Relaxed structures from a DFT study of an O vacancy holding one H in amorphous Al-Sn-Zn oxide (Al:Sn:Zn = 1:2:4)

They can include metastable forms and reference structures, such as a clean host or a free molecule. Learned potentials proposed many of the starting structures, and made any amorphous part.

A periodic cell (Al10O95Sn20Zn40), relaxed in r2SCAN:
165
Lattice="12.7325 0 0 0 12.7325 0 0 0 12.7325" pbc="T T T"
O 9.073 6.963 0.033
Sn 5.867 8.428 0.086
Sn 9.085 8.954 0.113
O 8.016 4.269 0.202
Zn 5.119 0.678 0.256
O 11.689 11.494 0.257
Zn 1.148 5.286 0.438
O 7.958 1.335 0.636
O 12.049 6.812 0.679
Zn 0.754 10.837 0.749
O 5.196 2.585 0.848
O 10.553 1.865 0.945
O 6.183 6.832 1.148
O 4.278 9.193 1.061
Zn 2.483 1.405 1.23
O 0.515 1.559 1.176
Zn 7.857 5.893 1.24
O 7.385 9.371 1.196
Zn 7.014 3.064 1.351
O 0.597 8.905 1.385
Sn 12.005 3.238 1.593
Zn 4.789 5.625 1.599
Zn 2.674 8.12 1.569
O 8.702 11.697 1.573
O 3.901 0.064 1.674
O 10.477 4.564 1.657
O 10.244 9.136 1.798
Zn 10.608 11.023 1.87
Zn 4.195 10.839 1.991
Sn 9.187 0.908 2.222
O 0.646 4.632 2.2
O 2.958 3.035 2.304
O 1.276 11.692 2.307
Sn 11.867 8.05 2.437
Al 7.508 10.658 2.405
O 3.196 6.185 2.533
O 6.013 4.483 2.695
O 5.989 11.337 2.73
Zn 0.086 0.496 2.905
O 8.341 2.703 2.904
Zn 4.76 2.934 2.913
O 10.892 12.595 2.89
O 11.818 2.313 3.347
O 8.206 6.19 3.281
O 2.483 9.012 3.345
Zn 10.003 5.214 3.354
Zn 4.895 0.012 3.466
Sn 2.239 4.498 3.458
O 10.773 7.034 3.656
Zn 9.014 7.962 3.827
O 8.293 9.869 3.793
O 12.306 9.458 3.935
Al 6.844 5.318 4.013
Sn 1.358 10.608 4.004
O 8.603 0.373 4.142
O 5.626 1.626 4.087
O 3.605 11.354 4.129
Zn 2.928 7.337 4.243
Sn 7.496 2.035 4.581
O 1.604 5.994 4.65
O 0.264 12.223 4.694
Zn 10.615 0.023 4.824
O 1.371 3.053 4.825
O 3.873 3.921 4.797
O 10.407 4.347 5.008
O 5.759 6.274 4.973
Sn 12.08 3.219 5.053
O 7.174 4.007 5.256
Zn 11.262 9.579 5.55
Sn 4.001 10.105 5.613
O 9.458 8.601 5.734
Sn 8.229 10.38 5.714
O 3.84 8.123 5.777
O 11.495 1.511 5.924
O 6.161 9.503 5.853
O 1.968 10.218 5.939
Zn 5.316 4.446 6.147
O 10.064 11.312 6.058
Sn 2.96 2.766 6.175
Zn 0.52 0.269 6.402
O 8.118 1.797 6.453
Zn 1.228 5.774 6.464
Sn 5.609 7.492 6.547
O 2.362 0.94 6.646
O 12.48 4.393 6.651
Zn 10.685 5.189 6.75
O 7.148 11.792 6.702
O 4.784 2.653 7.105
Zn 8.095 3.71 7.076
O 7.456 6.719 7.224
Zn 0.953 9.205 7.234
O 11.974 10.052 7.258
O 4.527 11.086 7.265
Zn 10.35 1.885 7.401
O 2.298 4.27 7.378
Al 7.922 0.398 7.519
O 4.912 5.814 7.599
O 1.066 7.268 7.59
Sn 9.004 7.882 7.621
O 8.033 9.642 7.669
Al 6.199 10.329 7.695
O 9.884 3.698 7.842
O 10.63 6.767 7.763
Al 10.895 11.459 7.822
Zn 3.487 12.588 7.791
O 12.201 0.019 8.04
O 9.6 0.257 8.114
Zn 0.606 3.597 8.169
O 5.465 8.682 8.202
O 6.846 3.876 8.478
Zn 3.529 4.957 8.73
Zn 6.513 5.771 8.762
O 7.228 1.054 8.979
Sn 5.651 2.37 9.026
O 2.167 9.118 9.116
Al 1.551 7.435 9.237
O 4.635 0.554 9.335
O 1.233 2.092 9.254
O 10.169 10.684 9.259
O 2.058 12.416 9.277
O 6.522 10.905 9.378
Al 0.359 0.382 9.532
O 12.281 4.233 9.642
O 9.133 8.028 9.646
Zn 10.307 4.171 9.729
Zn 11.096 7.068 9.668
O 3.871 3.327 9.758
Zn 4.466 8.971 9.759
Zn 8.26 9.98 9.826
O 2.779 6.357 9.893
Zn 8.999 1.104 9.966
Zn 2.947 1.421 10.055
O 0.145 7.456 10.311
Sn 1.985 10.702 10.298
O 0.025 11.46 10.345
Al 5.401 11.904 10.293
O 7.202 5.841 10.476
O 4.003 10.769 10.497
O 9.143 2.923 10.645
O 10.048 5.817 10.767
Al 8.483 6.897 10.946
O 12.5 1.276 11.021
O 5.993 2.771 11.01
Sn 0.494 3.138 11.006
Zn 7.454 4.026 11.023
Sn 10.875 11.04 11.094
O 9.909 0.137 11.343
O 4.549 7.88 11.347
Al 3.415 6.543 11.543
O 7.419 8.409 11.488
O 8.917 10.566 11.701
O 11.099 9.059 11.783
O 6.145 12.31 11.823
Sn 4.189 3.324 11.896
O 2.071 3.976 11.886
O 3.31 1.471 11.979
O 1.487 9.809 11.98
Sn 0.21 8.172 12.192
Zn 8.068 12.344 12.338
O 12.167 4.055 12.449
O 4.315 5.264 12.368
Zn 9.244 2.735 12.556
O 2.018 7.01 12.596
Zn 11.739 0.682 12.667
Zn 10.64 5.57 12.697

A periodic cell (Al10HO94Sn20Zn40, charge +1), relaxed in r2SCAN:
165
Lattice="12.7325 0 0 0 12.7325 0 0 0 12.7325" pbc="T T T"
O 9.053 6.952 0.044
Sn 5.846 8.402 0.134
Sn 9.074 8.939 0.127
O 8.009 4.268 0.232
Zn 5.125 0.698 0.267
O 11.694 11.481 0.27
Zn 1.124 5.253 0.422
O 7.929 1.326 0.64
O 12.019 6.832 0.689
O 5.179 2.608 0.821
Zn 0.761 10.797 0.769
O 10.536 1.864 0.945
Zn 2.454 1.401 1.202
O 0.493 1.579 1.195
O 6.184 6.799 1.166
O 4.231 9.116 1.197
O 7.367 9.355 1.209
Zn 7.876 5.89 1.288
Zn 6.994 3.059 1.366
Zn 4.813 5.526 1.488
O 0.727 8.801 1.462
Sn 11.971 3.25 1.604
Zn 2.668 7.959 1.562
O 8.708 11.682 1.566
O 3.875 0.075 1.661
O 10.457 4.583 1.682
O 10.254 9.138 1.797
Zn 4.22 10.88 1.866
Zn 10.613 11.027 1.891
Sn 9.164 0.902 2.218
O 0.62 4.663 2.214
O 2.947 3.054 2.262
O 1.24 11.704 2.304
Sn 11.862 8.04 2.448
Al 7.506 10.658 2.404
O 3.262 6.217 2.458
O 5.987 11.37 2.639
O 5.971 4.464 2.696
Zn 0.053 0.505 2.922
O 8.325 2.709 2.904
Zn 4.726 2.917 2.938
O 10.865 12.605 2.915
O 8.164 6.181 3.328
O 11.779 2.33 3.354
Zn 9.959 5.198 3.394
H 2.239 9.163 3.402
Sn 2.199 4.448 3.455
Zn 4.871 12.699 3.471
O 10.755 7.02 3.659
O 8.261 9.861 3.805
Zn 9.004 7.952 3.857
O 12.273 9.47 3.927
Al 6.759 5.329 4.02
Sn 1.335 10.632 4.019
O 8.547 0.367 4.123
O 5.594 1.591 4.066
O 3.621 11.242 4.073
Zn 3.663 6.821 4.307
Sn 7.451 2.045 4.561
O 1.887 6.008 4.659
O 0.273 12.225 4.693
Zn 10.507 0.063 4.838
O 1.332 3.047 4.808
O 3.894 3.876 4.805
O 5.617 6.408 4.826
Sn 12.029 3.213 5.071
O 10.342 4.326 5.056
O 7.109 4.033 5.257
Zn 11.246 9.63 5.55
O 3.823 8.142 5.726
Sn 3.989 10.125 5.665
Sn 8.202 10.375 5.726
O 9.455 8.613 5.753
O 11.481 1.491 5.915
O 6.139 9.511 5.873
O 1.969 10.259 5.967
O 10.025 11.322 6.063
Sn 2.919 2.752 6.161
Zn 0.481 0.259 6.406
O 8.053 1.776 6.416
Zn 5.418 4.222 6.352
Zn 1.275 5.823 6.411
O 2.307 0.932 6.642
O 12.503 4.443 6.609
Sn 5.589 7.51 6.556
O 7.124 11.783 6.721
Zn 10.688 5.165 6.789
O 4.707 2.484 7.118
Zn 8.226 3.6 7.102
O 7.426 6.729 7.158
Zn 0.942 9.23 7.24
O 11.989 10.14 7.242
O 4.518 11.113 7.297
O 2.296 4.271 7.364
Al 7.908 0.404 7.502
O 4.901 5.801 7.539
Zn 10.6 1.762 7.599
O 1.03 7.28 7.572
Sn 8.98 7.878 7.626
O 8.007 9.634 7.686
Al 6.186 10.34 7.718
O 10.581 6.733 7.795
Al 10.846 11.467 7.841
Zn 3.474 12.629 7.788
O 9.983 3.586 7.885
O 12.113 0.124 8.075
O 9.559 0.223 8.128
Zn 0.605 3.66 8.17
O 6.718 3.861 8.223
O 5.423 8.688 8.21
Zn 3.519 4.968 8.711
Zn 6.529 5.739 8.703
O 7.223 1.071 8.966
Sn 5.634 2.341 9.017
O 2.12 9.132 9.107
Al 1.523 7.442 9.219
O 1.207 2.112 9.259
O 10.163 10.655 9.274
O 2.025 12.422 9.268
O 4.618 0.54 9.366
O 6.492 10.888 9.412
Al 0.34 0.402 9.556
O 3.865 3.328 9.731
O 12.279 4.257 9.652
Zn 11.074 7.062 9.689
O 9.097 8.018 9.652
Zn 10.306 4.162 9.769
Zn 4.475 8.984 9.795
Zn 8.246 9.971 9.836
O 2.785 6.383 9.854
Zn 8.959 1.088 9.985
Zn 2.92 1.418 10.043
O 0.131 7.442 10.312
Sn 1.949 10.706 10.296
O 0 11.472 10.34
Al 5.368 11.89 10.322
O 7.215 5.801 10.41
O 3.963 10.765 10.534
O 9.106 2.921 10.647
O 10.028 5.811 10.786
O 12.477 1.287 11.042
O 5.994 2.785 10.975
Sn 0.482 3.143 11.008
Al 8.452 6.887 10.95
Zn 7.435 4.036 11.091
Sn 10.862 11.03 11.11
O 9.883 0.122 11.352
O 4.509 7.91 11.397
Al 3.402 6.538 11.509
O 7.38 8.374 11.51
O 8.902 10.54 11.707
O 11.104 9.053 11.801
O 6.123 12.296 11.846
Sn 4.171 3.311 11.86
O 2.069 3.969 11.876
O 3.29 1.466 11.965
O 1.454 9.795 11.985
Sn 0.21 8.153 12.197
O 4.332 5.256 12.293
Zn 8.05 12.32 12.349
O 12.167 4.072 12.463
Zn 9.22 2.708 12.552
O 1.994 6.954 12.558
Zn 11.748 0.672 12.698
Zn 10.618 5.578 12.716

A periodic cell (Al10HO94Sn20Zn40, charge +1), relaxed in HSE06:
165
Lattice="12.7325 0 0 0 12.7325 0 0 0 12.7325" pbc="T T T"
O 9.059 6.961 0.044
Sn 9.07 8.938 0.122
Zn 5.099 0.701 0.249
O 8.01 4.259 0.236
Sn 5.859 8.383 0.163
O 11.694 11.493 0.26
Zn 1.148 5.234 0.409
O 7.934 1.321 0.648
O 12.016 6.865 0.688
O 5.165 2.624 0.803
Zn 0.753 10.795 0.768
O 10.537 1.867 0.959
Zn 2.467 1.41 1.21
O 0.496 1.586 1.196
O 6.188 6.781 1.173
O 4.247 9.097 1.202
O 7.378 9.347 1.217
Zn 7.885 5.882 1.288
Zn 6.984 3.05 1.358
Zn 4.811 5.509 1.481
Zn 2.673 7.941 1.55
O 0.725 8.804 1.453
Sn 11.978 3.25 1.605
O 8.697 11.688 1.573
O 3.883 0.059 1.66
O 10.478 4.584 1.681
O 10.257 9.162 1.768
Zn 4.23 10.854 1.91
Zn 10.602 11.054 1.868
Sn 9.158 0.908 2.218
O 0.637 4.651 2.202
O 2.949 3.049 2.293
O 1.229 11.697 2.31
Sn 11.85 8.075 2.426
Al 7.517 10.647 2.415
O 3.264 6.203 2.46
O 5.973 4.458 2.702
O 6 11.348 2.657
Zn 0.048 0.504 2.928
O 8.316 2.698 2.903
O 10.851 12.622 2.915
Zn 4.725 2.929 2.968
O 8.169 6.17 3.336
O 11.812 2.348 3.356
Zn 9.985 5.218 3.391
H 2.225 9.182 3.401
Sn 2.19 4.443 3.459
Zn 4.885 12.692 3.461
O 10.758 7.052 3.631
O 8.263 9.859 3.822
Zn 8.995 7.941 3.876
O 12.267 9.476 3.916
Al 6.767 5.317 4.022
Sn 1.321 10.629 4.016
O 8.542 0.381 4.11
O 5.604 1.585 4.065
O 3.635 11.222 4.071
Zn 3.681 6.792 4.311
Sn 7.448 2.044 4.552
O 1.9 5.99 4.662
O 0.281 12.218 4.697
Zn 10.48 0.069 4.837
O 1.334 3.065 4.822
O 3.888 3.873 4.817
O 5.634 6.393 4.843
O 10.387 4.346 5.046
Sn 12.038 3.213 5.075
O 7.111 4.018 5.253
Zn 11.235 9.639 5.544
O 3.851 8.141 5.707
Sn 3.981 10.111 5.655
Sn 8.197 10.36 5.74
O 9.444 8.611 5.77
O 11.481 1.497 5.905
O 6.149 9.5 5.877
O 1.971 10.236 5.945
O 10.005 11.323 6.064
Sn 2.916 2.767 6.171
Zn 5.417 4.226 6.349
Zn 0.482 0.266 6.403
O 8.043 1.758 6.4
Zn 1.269 5.82 6.411
O 2.306 0.956 6.644
O 12.51 4.422 6.619
Sn 5.594 7.511 6.558
O 7.128 11.769 6.721
Zn 10.705 5.156 6.803
O 4.696 2.496 7.126
Zn 8.214 3.565 7.114
O 7.425 6.746 7.165
O 11.98 10.155 7.229
Zn 0.936 9.243 7.253
O 4.516 11.113 7.264
O 2.299 4.272 7.373
Al 7.901 0.397 7.495
O 4.911 5.811 7.541
Zn 10.6 1.757 7.588
O 1.024 7.275 7.576
Sn 8.973 7.879 7.635
O 8.007 9.63 7.694
Al 6.175 10.334 7.703
O 10.561 6.735 7.799
Al 10.845 11.471 7.84
Zn 3.47 12.626 7.779
O 9.975 3.582 7.882
O 12.107 0.133 8.078
O 9.55 0.229 8.126
Zn 0.615 3.663 8.189
O 6.71 3.854 8.224
O 5.41 8.691 8.197
Zn 3.52 4.985 8.713
Zn 6.545 5.734 8.696
O 7.206 1.071 8.947
Sn 5.623 2.344 9.011
O 2.04 9.159 9.086
Al 1.513 7.454 9.219
O 1.204 2.108 9.277
O 10.169 10.669 9.277
O 2.018 12.418 9.274
O 4.611 0.545 9.354
O 6.465 10.867 9.408
Al 0.335 0.402 9.561
O 3.868 3.335 9.729
O 12.273 4.234 9.665
Zn 11.071 7.063 9.69
O 9.086 8.021 9.655
Zn 10.3 4.157 9.775
Zn 4.579 9.009 9.841
Zn 8.258 9.982 9.823
O 2.79 6.412 9.852
Zn 8.949 1.087 9.978
Zn 2.918 1.417 10.044
O 0.131 7.431 10.324
Sn 1.939 10.704 10.287
O 12.729 11.482 10.348
Al 5.357 11.897 10.308
O 7.228 5.801 10.406
O 3.95 10.769 10.518
O 9.105 2.913 10.651
O 10.029 5.814 10.789
O 12.468 1.292 11.041
O 5.985 2.798 10.956
Sn 0.475 3.133 11.013
Al 8.456 6.886 10.956
Zn 7.438 4.037 11.095
Sn 10.861 11.037 11.111
O 9.86 0.104 11.347
O 4.529 7.911 11.418
Al 3.404 6.553 11.505
O 7.375 8.363 11.534
O 8.907 10.524 11.704
Sn 4.172 3.315 11.842
O 11.119 9.07 11.795
O 6.116 12.307 11.824
O 2.066 3.948 11.86
O 3.298 1.477 11.962
O 1.448 9.799 11.971
Sn 0.212 8.162 12.191
O 4.312 5.255 12.282
Zn 8.04 12.312 12.356
O 12.18 4.063 12.47
Zn 9.218 2.699 12.558
O 1.993 6.956 12.551
Zn 11.758 0.683 12.708
Zn 10.637 5.592 12.721

A periodic cell (Al10O95Sn20Zn40), relaxed in HSE06:
165
Lattice="12.7325 0 0 0 12.7325 0 0 0 12.7325" pbc="T T T"
O 9.08 6.973 0.034
Sn 5.882 8.407 0.106
Sn 9.082 8.954 0.104
Zn 5.101 0.692 0.239
O 8.021 4.263 0.214
O 11.686 11.508 0.244
Zn 1.172 5.276 0.436
O 7.961 1.33 0.641
O 12.048 6.842 0.68
Zn 0.745 10.843 0.74
O 5.184 2.607 0.832
O 10.553 1.868 0.961
O 4.298 9.181 1.055
Zn 2.492 1.415 1.238
O 0.515 1.56 1.181
Zn 7.868 5.891 1.248
O 6.186 6.817 1.155
O 7.395 9.363 1.198
Zn 7.006 3.059 1.348
O 0.578 8.919 1.366
Sn 12.014 3.237 1.601
Zn 4.79 5.61 1.6
Zn 2.676 8.124 1.554
O 8.693 11.701 1.577
O 3.911 0.057 1.668
O 10.501 4.565 1.663
O 10.241 9.163 1.769
Zn 10.6 11.051 1.847
Zn 4.221 10.83 1.983
Sn 9.179 0.911 2.219
O 0.667 4.615 2.192
O 2.958 3.022 2.341
O 1.273 11.68 2.308
Sn 11.848 8.088 2.413
Al 7.519 10.646 2.413
O 3.196 6.159 2.536
O 6.014 4.475 2.706
O 6.002 11.322 2.728
Zn 0.084 0.487 2.919
O 8.33 2.686 2.904
Zn 4.76 2.936 2.933
O 10.878 12.61 2.895
O 8.212 6.175 3.293
O 2.454 8.995 3.323
O 11.851 2.326 3.352
Zn 10.031 5.233 3.356
Sn 2.239 4.493 3.467
Zn 4.9 12.724 3.461
O 10.771 7.068 3.627
O 8.289 9.865 3.812
Zn 9.002 7.95 3.851
O 12.303 9.464 3.92
Al 6.854 5.299 4.021
Sn 1.359 10.594 3.992
O 8.591 0.38 4.124
O 5.631 1.609 4.08
O 3.621 11.316 4.121
Zn 2.913 7.335 4.231
Sn 7.486 2.027 4.57
O 1.612 5.979 4.656
O 0.292 12.204 4.694
Zn 10.567 0.037 4.823
O 1.372 3.07 4.843
O 3.866 3.917 4.814
O 10.454 4.366 5.002
O 5.795 6.26 4.997
Sn 12.09 3.216 5.059
O 7.179 3.983 5.253
Zn 11.257 9.6 5.54
Sn 4 10.095 5.613
O 3.875 8.124 5.738
Sn 8.225 10.365 5.729
O 9.453 8.604 5.753
O 11.495 1.51 5.908
O 6.173 9.495 5.86
O 1.975 10.181 5.911
O 10.044 11.315 6.059
Sn 2.955 2.78 6.187
Zn 5.321 4.446 6.155
Zn 0.52 0.267 6.395
O 8.11 1.77 6.429
Zn 1.219 5.769 6.467
Sn 5.614 7.493 6.548
O 2.358 0.963 6.651
O 12.486 4.367 6.665
O 7.152 11.778 6.703
Zn 10.7 5.17 6.771
O 4.766 2.65 7.116
Zn 8.099 3.656 7.083
O 7.452 6.745 7.234
Zn 0.952 9.217 7.247
O 11.976 10.078 7.241
O 4.527 11.095 7.238
Zn 10.386 1.863 7.413
O 2.3 4.271 7.39
Al 7.916 0.392 7.513
O 4.918 5.828 7.603
O 1.057 7.263 7.596
Sn 8.999 7.885 7.632
O 8.033 9.638 7.68
Al 6.19 10.327 7.682
O 9.888 3.673 7.845
O 10.607 6.761 7.769
Al 10.896 11.463 7.823
Zn 3.486 12.596 7.784
O 12.189 0.042 8.044
O 9.587 0.259 8.118
Zn 0.619 3.603 8.194
O 5.443 8.692 8.184
O 6.825 3.87 8.449
Zn 3.53 4.978 8.732
Zn 6.535 5.764 8.75
O 7.212 1.061 8.958
Sn 5.641 2.376 9.021
O 2.097 9.145 9.093
Al 1.539 7.448 9.238
O 4.628 0.562 9.33
O 1.233 2.091 9.278
O 10.179 10.691 9.261
O 2.05 12.414 9.28
O 6.5 10.893 9.373
Al 0.355 0.385 9.539
O 9.127 8.03 9.65
Zn 10.304 4.164 9.74
O 12.277 4.211 9.661
Zn 11.092 7.071 9.669
O 3.876 3.338 9.757
Zn 4.537 8.99 9.793
Zn 8.27 9.992 9.813
O 2.782 6.388 9.894
Zn 8.984 1.106 9.962
Zn 2.946 1.423 10.059
O 0.143 7.453 10.322
Sn 1.972 10.703 10.286
O 0.018 11.471 10.348
Al 5.389 11.909 10.28
O 7.222 5.837 10.468
O 3.987 10.774 10.481
O 9.138 2.919 10.652
O 10.053 5.82 10.773
O 12.49 1.282 11.024
O 5.984 2.788 10.994
Sn 0.49 3.13 11.018
Zn 7.454 4.03 11.043
Al 8.491 6.895 10.951
Sn 10.872 11.05 11.093
O 9.885 0.122 11.336
O 4.567 7.88 11.362
Al 3.413 6.559 11.543
O 7.415 8.396 11.506
O 8.919 10.552 11.696
O 11.108 9.078 11.778
O 6.133 12.32 11.803
Sn 4.189 3.334 11.879
O 2.067 3.965 11.873
O 3.314 1.491 11.977
O 1.478 9.816 11.962
Sn 0.206 8.185 12.187
Zn 8.055 12.335 12.343
O 4.297 5.265 12.359
O 12.179 4.043 12.461
Zn 9.243 2.725 12.563
O 2.017 7.019 12.594
Zn 11.747 0.695 12.679
Zn 10.66 5.582 12.707

A periodic cell (Al10HO94Sn20Zn40, net moment 1 μB), relaxed in r2SCAN:
165
Lattice="12.7325 0 0 0 12.7325 0 0 0 12.7325" pbc="T T T"
Sn 5.896 8.338 0.037
Sn 9.078 8.922 0.068
Zn 5.189 0.794 0.208
O 7.996 4.233 0.218
O 11.704 11.473 0.394
Zn 1.139 5.339 0.491
O 7.876 1.288 0.644
O 12.083 6.854 0.671
O 5.15 2.669 0.843
O 10.5 1.866 0.97
O 4.31 9.147 1.004
Zn 0.746 10.814 1.021
O 6.205 6.765 1.13
O 7.375 9.328 1.141
Zn 2.417 1.341 1.22
O 0.441 1.618 1.17
Zn 7.92 5.87 1.265
Zn 6.995 3.07 1.396
Zn 4.843 5.509 1.523
O 0.723 8.857 1.484
Zn 4.43 10.931 1.5
O 8.826 11.635 1.53
O 3.93 0.052 1.575
Sn 11.938 3.28 1.595
Zn 2.736 8.035 1.564
O 10.438 4.623 1.668
O 10.121 9.012 1.761
Sn 9.123 0.855 2.205
O 0.621 4.624 2.217
Zn 10.714 10.911 2.164
Al 7.596 10.623 2.327
O 2.885 2.861 2.402
Sn 11.827 8.107 2.432
O 6.121 11.456 2.353
O 1.309 11.961 2.414
O 3.231 5.958 2.452
O 6.026 4.428 2.73
Zn 12.621 0.594 2.879
O 8.334 2.666 2.912
Zn 4.706 2.926 2.94
O 10.792 12.671 3.023
H 2.78 8.572 3.181
O 8.216 6.186 3.287
Zn 5.074 12.7 3.303
O 11.767 2.398 3.378
Zn 10.022 5.252 3.393
Sn 2.206 4.412 3.463
O 11.851 9.834 3.521
O 10.859 7.02 3.699
Zn 9.091 7.981 3.841
O 8.271 9.9 3.783
Al 6.858 5.309 4.022
O 3.978 11.166 4.035
O 8.435 0.322 4.113
O 5.575 1.591 4.076
Zn 3.091 7.217 4.106
Sn 2.005 11.857 4.312
Sn 7.431 2.038 4.573
O 1.703 5.984 4.63
O 3.85 3.869 4.812
Zn 10.309 0.247 4.917
O 1.304 3.035 4.88
O 0.1 12.303 4.882
O 5.736 6.251 4.956
Sn 12.013 3.28 5.098
O 10.327 4.377 5.066
O 7.161 3.993 5.275
Zn 11.814 10.47 5.268
O 3.829 8.048 5.734
O 9.254 8.518 5.74
Sn 4.118 10.009 5.655
O 2.091 10.318 5.748
Sn 8.283 10.326 5.729
O 6.173 9.438 5.871
O 11.379 1.596 5.978
O 10.048 11.384 6.087
Sn 2.911 2.759 6.199
Zn 5.318 4.381 6.158
O 8.064 1.741 6.426
Zn 1.227 5.866 6.431
Zn 0.348 0.465 6.563
O 2.288 0.898 6.633
Sn 5.609 7.431 6.561
O 12.475 4.486 6.657
O 7.148 11.729 6.699
Zn 10.65 5.198 6.807
O 4.728 2.592 7.109
Zn 8.157 3.611 7.086
Zn 1.028 9.346 7.139
O 12.195 10.45 7.15
O 7.426 6.675 7.273
O 4.538 11.08 7.278
O 2.271 4.298 7.373
Al 7.878 0.367 7.508
O 1.088 7.408 7.524
O 4.9 5.765 7.593
Sn 8.98 7.851 7.62
Zn 10.518 1.817 7.695
O 8.036 9.633 7.743
Al 6.222 10.304 7.715
O 10.636 6.779 7.788
Zn 3.447 12.551 7.804
O 9.923 3.639 7.895
Al 10.859 11.529 7.869
O 9.52 0.21 8.164
O 12.03 0.281 8.197
Zn 0.593 3.688 8.2
O 5.411 8.672 8.18
O 6.823 3.82 8.409
Zn 3.497 4.98 8.725
Zn 6.505 5.698 8.763
O 7.174 1.009 8.976
Sn 5.621 2.348 9.013
O 2.151 9.209 9.122
Al 1.533 7.526 9.195
O 4.591 0.545 9.336
O 1.211 2.144 9.297
O 10.27 10.642 9.283
O 2 12.442 9.273
O 6.486 10.874 9.404
Al 0.331 0.456 9.633
O 3.852 3.346 9.74
O 12.264 4.262 9.674
Zn 11.1 7.092 9.691
O 9.153 8.001 9.651
Zn 10.282 4.151 9.776
O 2.737 6.406 9.845
Zn 4.451 9.028 9.752
Zn 8.292 9.962 9.8
Zn 8.921 1.05 10.006
Zn 2.923 1.436 10.047
O 0.156 7.528 10.31
Al 5.385 11.911 10.292
Sn 1.953 10.753 10.36
O 0.01 11.526 10.403
O 7.212 5.781 10.466
O 3.971 10.804 10.539
O 9.099 2.88 10.651
O 10.06 5.803 10.757
Al 8.486 6.853 10.922
O 5.953 2.729 11.004
O 12.479 1.335 11.102
Sn 0.482 3.187 11.05
Zn 7.41 3.986 11.066
Sn 10.889 11.04 11.165
O 4.554 7.876 11.295
O 9.905 0.122 11.378
O 7.42 8.36 11.438
Al 3.406 6.554 11.487
O 8.904 10.535 11.654
O 11.13 9.074 11.816
O 6.134 12.312 11.819
Sn 4.144 3.345 11.864
O 2.059 4.041 11.909
O 3.262 1.501 11.971
O 1.47 9.893 12.072
Sn 0.259 8.222 12.215
O 4.348 5.283 12.274
Zn 8.057 12.277 12.36
O 12.141 4.113 12.467
Zn 9.197 2.69 12.56
O 2.055 7.033 12.591
Zn 11.721 0.656 12.729
Zn 10.66 5.616 12.695
O 9.06 6.926 12.727
